Computed values

Compound  Symmetry  Method  Remark  Result
1L-PtTe2/Au(110)  -  r2SCAN+rVV10 with HSE06 band edges  this method failed a lab check: a barrier's change between two contacts, against spectra  Schottky barrier to the conduction band 0.733 eV; Schottky barrier to the valence band -0.0815 eV
In2CdCu2Se5  No. 8  DFT (r2SCAN)  -  work of adhesion Wad on Ag(001) (r2SCAN) 0.73 J/m^2; r2SCAN wetting ratio with Ag(001) 0.37